crystal	symmetry	system	functional	thermopower at room temperature for a doping level of 1e+18 cm⁻³ [μV/K]	thermopower at room temperature for a doping level of 1e+19 cm⁻³ [μV/K]	thermopower at room temperature for a doping level of 1e+20 cm⁻³ [μV/K]	thermopower at room temperature for a doping level of 1e+21 cm⁻³ [μV/K]
SrCaYBiO6	P-1, #2	hole-type charge carriers	r2SCAN + SOC	740	541	344	158
BaGaTaO5	C2/c, #15	hole-type charge carriers	r2SCAN + SOC	708	510	313	125
Ag2MgGeS4	Pmn21, #31	hole-type charge carriers	HSE06 + SOC	544	348	174	66
HPC-bismuth oxide	-	conduction electrons	HSE06 + SOC	-416	-225	-108	-33